Calculated properties

| compound | method | remark | result |
|---|---|---|---|
| the gas-phase oxidative addition Rh(C2H4)Cp + H2O → RhH(C2H4)Cp(OH) | CCSD(T)//ωB97X-D3(BJ) | the same calculation in ωB97M-V missed its lab check on transition metals' reaction enthalpies | H(products) − H(reactants) at 298 K -22.9 kJ mol⁻¹ |
| reaction of BBr3 with N2H4 to form BBr2NHNH2 and HBr in the gas phase | PBE0-D3(BJ)//ωB97X-D3(BJ) | - | H(products) − H(reactants) at 298 K -76.6 kJ mol⁻¹ |
| the gas-phase oxygen transfer RuOF4 + CO → RuF4 + CO2 | CCSD(T)//ωB97X-D3(BJ) | the same calculation in ωB97M-V missed its lab check on transition metals' reaction enthalpies | H(products) − H(reactants) at 298 K -189.6 kJ mol⁻¹ |
| gas-phase reaction VO(OiPr)3 → VO(OH)(OiPr)2 + propene | ωB97M-V//PBE0-D3(BJ) | not checked against measurements | molar enthalpy of reaction, Δ_rH_m, at 298 K 74.1 kJ mol⁻¹; ΔrG (298 K, 1 bar) 15 kJ mol⁻¹; ΔrG (500 K, 1 bar) -27 kJ mol⁻¹; ΔrG (700 K, 1 bar) -69 kJ mol⁻¹ |
| the gas-phase reaction Zr(OMe)4 → ZrH(OMe)3 + HCHO | CCSD(T)//PBE0-D3(BJ) | not checked against measurements | molar enthalpy of reaction, Δ_rH_m, at 298 K 249.3 kJ mol⁻¹ |
| gas-phase reaction SiH3Ph → SiH2 + C6H6 | CCSD(T)//PBE0-D3(BJ) | not checked against measurements | molar enthalpy of reaction, Δ_rH_m, at 298 K 222.9 kJ mol⁻¹ |
| the gas-phase reaction RuCp(allyl)(CO) + H2 → RuCpH(CO) + propene | r2SCAN-D4//PBE0-D3(BJ) | not checked against measurements | molar enthalpy of reaction, Δ_rH_m, at 298 K 134.8 kJ mol⁻¹ |
| gas-phase reaction Zn(OiPr)2 → Zn(OH)(OiPr) + propene | PBE0-D3(BJ) | not checked against measurements | molar enthalpy of reaction, Δ_rH_m, at 298 K 66.4 kJ mol⁻¹; ΔS(298 K, 1 bar) for the reaction 191 J/(mol K) |
| gas-phase reaction In(NMe2)3 + HF → InF(NMe2)2 + HNMe2 | PBE0-D3(BJ) | not checked against measurements | molar enthalpy of reaction, Δ_rH_m, at 298 K -67.0 kJ mol⁻¹; ΔS(298 K, 1 bar) for the reaction 36 J/(mol K) |
| gas-phase reaction MoOI3 → MoOI2 + I | ωB97M(2)//PBE0-D3(BJ) | not checked against measurements | 298 K enthalpy of reaction 216.3 kJ mol⁻¹ |
| gas-phase reaction ScCp2Cl → ScCp2 + Cl | ωB97M-V//PBE0-D3(BJ) | not checked against measurements | 298 K enthalpy of reaction 484.5 kJ mol⁻¹ |
| gas-phase reaction SiCl3OC(CH3)(CHC(CH3)(O)) → SiCl3OC(CH3)(CHCO) + CH3 | ωB97M(2)//PBE0-D3(BJ) | not checked against measurements | 298 K enthalpy of reaction 381.4 kJ mol⁻¹ |
| gas-phase reaction ZnCl2 + H2S → ZnCl(SH) + HCl | CCSD(T)//PBE0-D3(BJ) | not checked against measurements | molar enthalpy of reaction, Δ_rH_m, at 298 K 28.5 kJ mol⁻¹ |
| gas-phase reaction CH2CNH → CH2CN + H | optB88-vdW//PBE0-D3(BJ) | - | 298 K enthalpy of reaction 300.3 kJ mol⁻¹ |
| gas-phase reaction SbH2Me → SbH + CH4 | ωB97M-V//PBE0-D3(BJ) | not checked against measurements | molar enthalpy of reaction, Δ_rH_m, at 298 K 58.7 kJ mol⁻¹; ΔrG (298 K, 1 bar) 25 kJ mol⁻¹; ΔrG (500 K, 1 bar) 2 kJ mol⁻¹; ΔrG (700 K, 1 bar) -21 kJ mol⁻¹ |
| the gas-phase ligand exchange NbCl5 + Si2H6 → NbHCl4 + SiH3SiH2Cl | PBE0-D3(BJ)//ωB97X-D3(BJ) | not checked against measurements | H(products) − H(reactants) at 298 K 17.4 kJ mol⁻¹ |